{"formula": "Cu2InPSe4", "sg": "I-42m", "xc": "r2SCAN", "calculated direct band gap [eV]": 0.497}
{"formula": "LaYO3", "sg": "P-3m1", "case": "+2% uniaxial strain along [0001], other dimensions held", "xc": "DD-r2SCANH", "calculated direct band gap [eV]": 6.330}
{"formula": "TlGaSSe", "sg": "C2/m", "case": "-3% uniaxial strain along [100]", "xc": "r2SCAN+rVV10", "calculated direct band gap [eV]": 1.121}
{"formula": "CdGaInO4", "sg": "R3m", "case": "constrained to the InGaZnO4 lattice", "xc": "GW (G₀W₀@r2SCAN)", "calculated direct band gap [eV]": 2.630}